DFT results

Q: What does PBEsol give for monoclinic Mg<sub>4</sub>In<sub>8</sub>Sb<sub>3</sub>As (No. 8) (remark: doubtful: the cell and its end members may not have kept one structure)?
A: The mixing enthalpy with respect to Cm MgIn<sub>2</sub>Sb and Cm MgIn<sub>2</sub>As is 3.750 meV atom⁻¹.